First-principles data

Calculations on CdPbAs2 [P-4m2] with r2SCAN+D3(BJ) yield an average DOS within approximately ±0.2 eV of the Fermi level of 0.117 states/eV per atom. With HISS+SOC, we obtain for ZnPtMo [P4mm, #99] an average DOS within approximately ±0.2 eV of the Fermi level of 0.322 states/eV per atom. Calculations on Mo5Sc [C2/m, #12] (under biaxial strain of +1.5% in the (001) plane, other dimensions fixed) with DFT (PBEsol) yield an average DOS within approximately ±0.2 eV of the Fermi level of 0.689 states/eV per atom, a strain energy per atom of 11.12 meV atom⁻¹ and a mean in-plane normal stress in the tension-positive convention of 7.193 GPa. Calculations on Sn2Cu [Fm-3m, #225] with DFT (PBEsol) (remark: doubtful) yield an average DOS within approximately ±0.2 eV of the Fermi level of 0.500 states/eV per atom and an avg. Fermi velocity v_F of 10.73 10⁵ m/s. Calculations on LiNi2P2 [I4/mmm] (+1.5% biaxial strain in the (001) plane) with DFT (PBEsol) yield an average DOS within approximately ±0.2 eV of the Fermi level of 0.487 states/eV per atom, a strain energy per atom of 3.400 meV atom⁻¹ and a mean in-plane normal stress in the tension-positive convention of 2.912 GPa. With BEEF-vdW, we obtain for BaSrPd2Al4 [Amm2] an average DOS within approximately ±0.2 eV of the Fermi level of 0.449 states/eV per atom. Calculations on SnZnCu2SeTe3 [Cm, #8] (+2% equibiaxial strain in (001)) with DFT (r2SCAN) yield an average DOS within approximately ±0.2 eV of the Fermi level of 0.057 states/eV per atom, a strain energy per atom of 4.318 meV atom⁻¹ and a mean in-plane normal stress in the tension-positive convention of 1.240 GPa. With PBEsol+SOC, we obtain for GaNiRu2 [P4/mmm, #123] an average DOS within approximately ±0.2 eV of the Fermi level of 0.961 states/eV per atom.